a C dangling bond (backed by three Si) near the interface of nitrided SiO2 on the polar faces of 4H-SiC, 1.0 Å into the 4H-SiC from interface 2, the C face, (000-1), of 4H-SiC against nitrided SiO2 by HISS (remark: one site in one model; shallow levels aren't counted) => favoured charge state with the Fermi energy at the 4H-SiC VBM 0.00 e, most stable charge state when E_F lies at the CBM of 4H-SiC -1 e